dissociation of adsorbed Ni(CH$_{2}$CHCH$_{2}$)$_{2}$ into Ni(CH$_{2}$CHCH$_{2}$)(CH$_{2}$CCH$_{2}$)* and H* on Si-terminated NiSi$_{2}$(111) bearing 5.2 CH$_{3}$ per nm², 1.15 nm² surface supercell by rev-vdW-DF2 (remark: the surface itself rearranges) -> breaking C-H bond distance at the TS 1.54 Å, ν$_{imag}$ of the transition state (magnitude, slab frozen) 1146 cm⁻¹, transition-state net Bader charge of the adsorbate -1.86 e, ZPE difference between transition state and initial state -0.17 eV
Co on the Ni site at the (101) twin boundary in MnP-type NiSi, 0.99 solute atoms/nm² by PBEsol (remark: not checked against measurements; a lower structure may exist; the solute's site lies off the boundary plane) -> energy of segregation from the same kind of site in bulk NiSi to the most stable site (negative if bound) 0.08 eV
(110)-oriented silicon in which every top surface atom carries one H atom, etch step (*Si)SiF3 + F2(g) → *SiF + SiF4(g) (F2 breaking the last Si-Si back bond; once the site has reacted with 2 HF), 1.25 nm² supercell by r²SCAN+rVV10 (remark: its k-points omit Γ, so the gap may be too wide; may include the relief of strain in an etched pit) -> calculated band gap E$_{g}$ of the thin slab after reaction (surface states included, any gas-phase product removed) 2.09 eV
CuI + SiH$_{2}$Cl$_{2}$ → Cu(SiHCl$_{2}$) + HI silylation transition state in the gas phase, singlet pathway by ωB97X-D3(BJ) -> imaginary frequency magnitude 818 cm⁻¹, d(Cu–H) of the additional bond between the reactants 1.47 Å, Mayer bond order (MBO) of the additional Cu–H bond linking the reactants 0.59, d(I–Si) of the additional bond between the reactants 4.47 Å, Mayer bond order (MBO) of the additional I–Si bond linking the reactants 0.12, sum of Hirshfeld charges on the atoms of the first reactant 0.18 e
Rh_6/θ-TaN(0001):NH (1 ML, on the next N sites), lowest-lying isomer found, unreacted with the support by r²SCAN+rVV10 (remark: this method missed its lab check; a lower flat form between the capping groups may have been missed; the intact adatom is only metastable; rests on an intact structure that is metastable against reacting with the surface; the program warned about an electronic state; the slab's magnetism may be an artefact; a cluster changed between flat and heaped in this method; an idealized termination; the flat form isn't level) -> binding energy per atom relative to isolated adatoms (positive = bound) 1.55 eV, single-atom removal energy, referenced to an isolated adatom on the surface 2.21 eV
interfacial N dangling bond backed by three Ga, with H added, in HfO$_{2}$/GaN(0001), distance from interface 2 1.3 Å, within GaN, (000-1) N-face in contact with HfO$_{2}$ by r2SCAN (remark: one site in one model; a lower structure may be missing; not checked against measurements) -> energy change upon passivation, with atoms supplied by or released as H$_{2}$ molecules and the Fermi energy at the center of the GaN bandgap (negative when exothermic) -2.03 eV
NbAs in I4$_{1}$md, free-standing (001) slab, 2.95 nm thick,, 20-atomic-layer asymmetric slab, ordered F adsorption on the Nb-terminated top side at 8.3 × 10¹⁴ atoms/cm², 300 K, conduction along the low-conductance in-plane <100> axis by PBEsol on rescaled r²SCAN geometries (remark: not checked against measurements) -> ballistic electrical conductance per unit width with a rigid -0.2 eV shift of the Fermi level 10.2 G₀/nm, ballistic electrical conductance per unit width with a rigid -0.1 eV shift of the Fermi level 8.02 G₀/nm, ballistic electrical conductance per unit width with a rigid +0.1 eV shift of the Fermi level 4.84 G₀/nm, ballistic electrical conductance per unit width with a rigid +0.2 eV shift of the Fermi level 5.27 G₀/nm
amorphous gallium zinc oxide with an atomic Ga:Zn ratio of 1:5, Zn atom (bonded to 3 O and 1 H; to 4 O without the defect; 1.72 Å from the defect) at interstitial H (charge -1; as H on metal; nearest metals Zn at 1.6 Å, Zn at 1.7 Å, Zn at 3.1 Å, Zn at 3.5 Å and Ga at 3.5 Å) by LAK on r²SCAN geometries (remark: such values missed their lab check; a learned potential made the glass; usually not the lowest form at this charge; includes a lasting rearrangement of the glass) -> QCC C_Q for Zn-67 25.7 MHz
Ta in Im-3m, Ta-site Ge at an edge dislocation with b ∥ ⟨100⟩, slip vector ⟨100⟩ on (011), line sense along ⟨011⟩, one defect per 9.3 Å of dislocation length by r²SCAN on PBEsol geometries (remark: this method missed its lab check) -> binding energy to the dislocation (positive = attractive) 1.94 eV
gaseous Ru(EtCp)Et(CO)2, name: dicarbonyl(ethyl)(ethylcyclopentadienyl)ruthenium by G0W0@ωB97X-D3(BJ)//ωB97X-D3(BJ) (remark: not checked against measurements) -> ionization energy of occupied level 1, counted from the highest, degenerate levels grouped 8.0 eV, ionization energy of occupied level 2, counted from the highest, degenerate levels grouped 8.2 eV, ionization energy of occupied level 3, counted from the highest, degenerate levels grouped 8.8 eV, ionization energy of occupied level 4, counted from the highest, degenerate levels grouped 9.4 eV, ionization energy of occupied level 5, counted from the highest, degenerate levels grouped 9.7 eV, ionization energy of occupied level 6, counted from the highest, degenerate levels grouped 10.4 eV
the gas-phase protolysis SnCl2 + PH3 → Sn(PH2)Cl + HCl by ωB97X-D3(BJ) -> r_Sn–P (new bond in product 1) 2.51 Å, first-product Mayer bond order for the newly created Sn–P bond 1.06, Hirshfeld stockholder charge on the first product's tin atom 0.37 e, H-Cl bond length in the second product (bond formed by the reaction) 1.28 Å, MBO of the newly formed H–Cl bond in product 2 0.99
the reaction Cu(dmap)* → Cu(CH3N(CH2)CH2CH(CH3)O)* + H* on Al/Cu-terminated θ-CuAl2(101), dmap: 1-dimethylamino-2-propoxide by harmonic transition-state theory on RPBE//rev-vdW-DF2 (remark: the surface itself rearranges) -> log10 k$_{b}$ (s⁻¹ per site, unit coverages) at 300 °C 2.3